According to DFT-HSE06, CsRbMgCrH6 in P3m1, #156 has an E_f of -0.23 eV/atom.

According to GAM, Rb2NbO3F in I4mm has a hole effective mass (harmonic mean over directions) of 1.766 m_e.

According to PBE0-1/3, a neutral O vacancy (site 4 of 4) in Mn2CuAs2O8 in P-1 (26-atom cell) (remark: doubtful) has a calculated widest band gap in the vicinity of the Fermi level of 4.633 eV.

According to DFT-HSE06, V substituting for Si (site 2 of 2) in coesite (SiO2) in C2/c (1 in 8) has a calculated widest band gap in the vicinity of the Fermi level of 2.941 eV, a calculated E_gap (HOMO-LUMO) of 2.941 eV, a total spin moment ms of the cell of 1 Bohr magnetons and a maximum site-projected spin moment of 0.789 Bohr magnetons. When undoped SiO2 (amorphous) is measured, the band gap is 8.8 eV (photoconductivity threshold taken as the gap).

At the DFT-PBEsol level, the (010) surface plane of CsGaCl3 (cesium gallium chloride) in P-1, #2 (film 6.6 angstroms in thickness) shows a nearest-neighbor distance averaged over all atoms of 2.458 Å, a geometric slab thickness excluding atomic radii of 4.788 Å and a shortest interatomic distance of 2.206 Å.

At the mBEEF level, a (100)-oriented Y3AsS2 surface in Immm, #71 (film 3.9 angstroms in thickness) shows a density of states within about 0.2 eV of the Fermi energy of 0.852 states/eV per atom.

At the DFT (LDA) level, a vanadium dopant on a W site (next to 8 W) in Ta-W compound Ta4W5 in I4/mmm, #139 (sublattice concentration 1/15) (remark: doubtful: it includes the strain energy of another functional's geometry) shows a ΔE_sub of 0.24 eV.

At the DFT-r2SCAN level, the Ca-Pt compound Ca4Pt3 in R-3m, #166 shows a unit-cell edge length a of 4.900 Å, a c-axis lattice parameter of 24.00 Å, a density of 7.441 g/cm3, a nearest-neighbor distance averaged over all atoms of 2.993 Å and a shortest interatomic distance of 2.992 Å.